DFT results

| Formula | System | Functional | Remark | Result |
|---|---|---|---|---|
| H loss from cyclo[C(CHC)CHCHCHCHCH]* to the surface, giving cyclo[C(CHC)CHCCHCHCH]* + H*, on Ru(10-11) | - | harmonic transition-state theory on rev-vdW-DF2 | this method missed its lab check on barriers | log10(kf/s⁻¹) at 200 °C 6.1; log10(kf/s⁻¹) at 300 °C 7.4; log10(kf/s⁻¹) at 400 °C 8.2; lg(k_rev/s⁻¹) at 300 °C, site-normalised, unit coverages 7.9 |
| the reaction MoO2Br2* → MoO2Br* + Br* on Mo(110) precovered with 10.7 O per nm² | 1.12 nm² cell | harmonic transition-state theory on rev-vdW-DF2 | this method missed its lab check on clean surfaces' barriers; the layer rearranges into a higher form than its reference, and a lower one may exist; it may split as it lands; the layer has a lower arrangement that the search missed; the barrier may be too high, as the path starts above the reactants' lowest state | log10(kf/s⁻¹) at 200 °C 5.9; log10(kf/s⁻¹) at 300 °C 7.2; log10(kf/s⁻¹) at 400 °C 8.0 |
| the reaction Ta(HBr)NBr3* → TaNBr3* + HBr* on N-terminated ε-TaN(10-11) | - | harmonic transition-state theory on optB88-vdW//rev-vdW-DF2 | the same calculation in rev-vdW-DF2 missed its lab check on barriers; the saddle has no imaginary mode on a rigid slab | log10(kf/s⁻¹) at 200 °C 6.7; log10(kf/s⁻¹) at 300 °C 7.8; log10(kf/s⁻¹) at 400 °C 8.6; lg(k_rev/s⁻¹) at 300 °C, site-normalised, unit coverages -0.8 |
| AlH* → Al* + H* on IrAl(110) (Al/Ir termination) | - | harmonic transition-state theory on rev-vdW-DF2 | this method missed its lab check on barriers; an earlier saddle may be higher; only an estimate, as no saddle converged | log10(kf/s⁻¹) at 200 °C 9.6; log10(kf/s⁻¹) at 300 °C 10.2; log10(kf/s⁻¹) at 400 °C 10.7; lg(k_rev/s⁻¹) at 300 °C, site-normalised, unit coverages 9.0 |
| Cl transfer from adsorbed SiClOC(CH3)(CHC(CH3)(O)) to the Si-terminated IrSi(011) surface (lattice constants b < a < c) to give SiOC(CH3)(CHC(CH3)(O))* and Cl* | - | harmonic transition-state theory on RPBE//rev-vdW-DF2 | - | log10(kf/s⁻¹) at 200 °C 9.1; log10(kf/s⁻¹) at 300 °C 9.7; log10(kf/s⁻¹) at 400 °C 10.2; lg(k_rev/s⁻¹) at 300 °C, site-normalised, unit coverages 11.3 |
| splitting of chemisorbed CH3CCH into adsorbed CH3CC and a hydrogen adatom on Si-terminated NiSi2(111) | - | harmonic transition-state theory on RPBE//rev-vdW-DF2 | - | log10(kf/s⁻¹) at 200 °C 1.4; log10(kf/s⁻¹) at 300 °C 3.6; log10(kf/s⁻¹) at 400 °C 5.1; lg(k_rev/s⁻¹) at 300 °C, site-normalised, unit coverages 7.3; log10 of the reaction probability per gas-surface collision at 300 °C -6.3 |
| loss of one H atom from adsorbed C2H6 to the Al/Co-terminated CoAl(110) surface, leaving C2H5* and H* | - | harmonic transition-state theory on optB88-vdW//rev-vdW-DF2 | the same calculation in rev-vdW-DF2 missed its lab check on barriers | log10(kf/s⁻¹) at 200 °C 5.4; log10(kf/s⁻¹) at 300 °C 6.5; log10(kf/s⁻¹) at 400 °C 7.2; lg(k_rev/s⁻¹) at 300 °C, site-normalised, unit coverages 6.0; log10 of the reaction probability per gas-surface collision at 300 °C -5.2 |
| reaction Ni(dmap)* + H* → Ni* + Hdmap* on Ni(111) | Hdmap: 1-dimethylamino-2-propanol, dmap: 1-dimethylamino-2-propoxide | harmonic transition-state theory on r2SCAN+rVV10//rev-vdW-DF2 | the same calculation in rev-vdW-DF2 missed its lab check on barriers | 200 °C forward rate constant per site at unit coverages, log10(k/s⁻¹) -5.9; 300 °C forward rate constant per site at unit coverages, log10(k/s⁻¹) -2.6; 400 °C forward rate constant per site at unit coverages, log10(k/s⁻¹) -0.3; lg(k_rev/s⁻¹) at 300 °C, site-normalised, unit coverages 10.1 |
| reaction cyclo[C(CH3)(O)CHCHCHCH]* → (MeCp)* + O* on Rh(211) | - | harmonic transition-state theory on RPBE//rev-vdW-DF2 | - | log10(kf/s⁻¹) at 200 °C 7.2; log10(kf/s⁻¹) at 300 °C 8.3; log10(kf/s⁻¹) at 400 °C 9.0; lg(k_rev/s⁻¹) at 300 °C, site-normalised, unit coverages -2.8 |
| loss of one H atom from adsorbed CH3CHC to the Ni/Si-terminated NiSi(111) surface, leaving CH2CHC* and H* | - | harmonic transition-state theory on RPBE//rev-vdW-DF2 | - | log10(kf/s⁻¹) at 200 °C 1.0; log10(kf/s⁻¹) at 300 °C 3.2; log10(kf/s⁻¹) at 400 °C 4.7; lg(k_rev/s⁻¹) at 300 °C, site-normalised, unit coverages 3.6 |
| loss of one Cl atom from adsorbed Al(C2H5)2Cl to the Al/Ni-terminated NiAl(110) surface, leaving Al(C2H5)2* and Cl* | - | harmonic transition-state theory on r2SCAN+rVV10//rev-vdW-DF2 | the same calculation in rev-vdW-DF2 missed its lab check on barriers; no saddle was found on the path | log10(kf/s⁻¹) at 200 °C 12.8; log10(kf/s⁻¹) at 300 °C 13.0; log10(kf/s⁻¹) at 400 °C 13.1; lg(k_rev/s⁻¹) at 300 °C, site-normalised, unit coverages 12.8; log10 of the reaction probability per gas-surface collision at 300 °C 0.0 |
| reaction star-C4* → CCC* + C* on Si-terminated tetragonal MoSi2(112) | star-C4: three bare carbon atoms around a fourth | harmonic transition-state theory on RPBE//rev-vdW-DF2 | the surface itself rearranges | log10(kf/s⁻¹) at 200 °C 5.3; log10(kf/s⁻¹) at 300 °C 6.8; log10(kf/s⁻¹) at 400 °C 7.9; lg(k_rev/s⁻¹) at 300 °C, site-normalised, unit coverages 2.5 |
| reaction Cu(Cp)* + O* → Cu* + cyclo[CH(O)CHCHCHCH]* on Cu(111) | - | harmonic transition-state theory on optB88-vdW//rev-vdW-DF2 | the same calculation in rev-vdW-DF2 missed its lab check on barriers; the saddle is only one stage's, and another may be higher; DFT didn't follow the whole path | 200 °C forward rate constant per site at unit coverages, log10(k/s⁻¹) 2.9; 300 °C forward rate constant per site at unit coverages, log10(k/s⁻¹) 4.6; 400 °C forward rate constant per site at unit coverages, log10(k/s⁻¹) 5.7; lg(k_rev/s⁻¹) at 300 °C, site-normalised, unit coverages 12.4 |
| reaction C2H2* → 2 CH* on Al-terminated γ-TiAl(110) | - | harmonic transition-state theory on rev-vdW-DF2 | this method missed its lab check on barriers | log10(kf/s⁻¹) at 200 °C 10.6; log10(kf/s⁻¹) at 300 °C 11.1; log10(kf/s⁻¹) at 400 °C 11.5; lg(k_rev/s⁻¹) at 300 °C, site-normalised, unit coverages 5.8; log10 of the reaction probability per gas-surface collision at 300 °C 0.0 |
| the reaction Cu(dmap)* → Cu(CH3N(CH3)CH2C(CH3)O)* + H* on Al-terminated θ-CuAl2(001) | dmap: 1-dimethylamino-2-propoxide | harmonic transition-state theory on optB88-vdW//rev-vdW-DF2 | the same calculation in rev-vdW-DF2 missed its lab check on barriers; the barrier may be too low, as DFT didn't follow the whole path | log10(kf/s⁻¹) at 200 °C -2.0; log10(kf/s⁻¹) at 300 °C 0.8; log10(kf/s⁻¹) at 400 °C 2.7; lg(k_rev/s⁻¹) at 300 °C, site-normalised, unit coverages 3.4 |
| loss of one I atom from adsorbed SiI2OCH(CH3)2 to the surface, forming SiIOCH(CH3)2* and I*, on Si-terminated TiSi2 (C54) (111) | - | harmonic transition-state theory on r2SCAN+rVV10//rev-vdW-DF2 | the same calculation in rev-vdW-DF2 missed its lab check on barriers | log10(kf/s⁻¹) at 200 °C 11.1; log10(kf/s⁻¹) at 300 °C 11.4; log10(kf/s⁻¹) at 400 °C 11.7; lg(k_rev/s⁻¹) at 300 °C, site-normalised, unit coverages 10.5 |
| PO* → O* + P* on Ru/Si-terminated CsCl-type RuSi(110) | - | harmonic transition-state theory on r2SCAN+rVV10//rev-vdW-DF2 | the same calculation in rev-vdW-DF2 missed its lab check on barriers | log10(kf/s⁻¹) at 200 °C 4.7; log10(kf/s⁻¹) at 300 °C 6.2; log10(kf/s⁻¹) at 400 °C 7.2; lg(k_rev/s⁻¹) at 300 °C, site-normalised, unit coverages 4.0 |
| surface reaction CH3CO_ads → CH2CO_ads + H_ads on single-crystal Ir(111) | - | harmonic transition-state theory on rev-vdW-DF2 | this method missed its lab check on barriers | log10(kf/s⁻¹) at 200 °C 3.2; log10(kf/s⁻¹) at 300 °C 4.7; log10(kf/s⁻¹) at 400 °C 5.8; lg(k_rev/s⁻¹) at 300 °C, site-normalised, unit coverages 6.7 |
| the reaction C2H5* → CH3CH* + H* on Si-terminated CoSi2(111) | - | harmonic transition-state theory on rev-vdW-DF2 | this method missed its lab check on barriers | log10(kf/s⁻¹) at 200 °C 6.6; log10(kf/s⁻¹) at 300 °C 7.6; log10(kf/s⁻¹) at 400 °C 8.3; lg(k_rev/s⁻¹) at 300 °C, site-normalised, unit coverages 9.8 |
| surface step AlH(CH3)2F* + RuF4* → Al(CH3)2F* + RuHF4* on the aluminum-terminated (100) face of RuAl | - | harmonic transition-state theory on rev-vdW-DF2 | this method missed its lab check on barriers; the barrier may be too low, as DFT didn't follow the whole path; a much lower path may exist | 200 °C forward rate constant per site at unit coverages, log10(k/s⁻¹) -2.3; 300 °C forward rate constant per site at unit coverages, log10(k/s⁻¹) 0.4; 400 °C forward rate constant per site at unit coverages, log10(k/s⁻¹) 2.3; lg(k_rev/s⁻¹) at 300 °C, site-normalised, unit coverages 5.4 |